Task: estimate the harmonic transition-state theory on r2SCAN+rVV10//rev-vdW-DF2 result for the decomposition of surface-bound HCHO to surface-bound HCO and H on Mo(110) with 2.9 coadsorbed (CH3)3CN per nm² (periodic surface cell of 1.75 square nanometres) (remark: the same calculation in rev-vdW-DF2 missed its lab check on clean surfaces' barriers).
Answer: 200 °C forward rate constant, log10(k/s⁻¹) 10.4, 300 °C forward rate constant, log10(k/s⁻¹) 10.9, 400 °C forward rate constant, log10(k/s⁻¹) 11.3 and lg(k_rev/s⁻¹) at 300 °C, site-normalised, unit coverages 6.2

Task: estimate the binary-encounter-Bethe (BEB) theory on G0W0 levels//ωB97X-D3(BJ) result for gaseous ZnEt(SiMe3) (name: ethyl(trimethylsilyl)zinc) (remark: this method missed its lab check).
Answer: maximum total EI cross section 23.0 Å²

Task: estimate the RPBE//rev-vdW-DF2 result for H2 on Rh(111) + 2.5 Me-amd/nm² precoverage (1.57 nm² cell, Me-amd: N,N'-dimethylacetamidinate) (remark: the same calculation in rev-vdW-DF2 missed its lab check on clean surfaces; it may split as it lands; the clean surface's cell may differ in width).
Answer: adsorption energy penalty vs. the clean surface (positive = weaker binding) 0.19 eV

Task: estimate the HSE06 on r2SCAN geometries result for a Zn atom (bonded to 4 O; 3.81 Å from the defect) at an O vacancy (charge +2; the missing O was bonded to 3 Ga; nearest metals Ga at 2.0 Å, Ga at 2.2 Å, Ga at 2.2 Å, Ga at 3.1 Å and Ga at 3.6 Å) in a-GaZnO (Ga:Zn = 5:1) (remark: such values missed their lab check; a learned potential made the glass).
Answer: C_Q(⁶⁷Zn) 46.5 MHz